crystal & system & functional & remark & a-axis lattice constant [angstrom] & cell length c [angstrom] \\
\hline
Zn-Ti co-doped h-BN-like Al0.67Sc0.33N (4.17% Zn, 4.17% Ti of cation sites), constrained to be planar & cell and ions relaxed to zero stress, single Al28Sc16Ti2Zn2N48 SQS cell & r2SCAN+rVV10 & not checked against measurements & 3.441 & 4.301 \\
wurtzite Al0.75Sc0.25N doped with 16.7% La on the cation sites & (0001) film, εxx = εyy = -1%, single SQS cell (Al28Sc12La8N48) & r2SCAN+rVV10 & not checked against measurements & 3.330 & 5.262 \\